Crystal, Space group, Method, B0 [GPa]
rhombohedral MgCu5, R32, r2SCAN meta-GGA, 126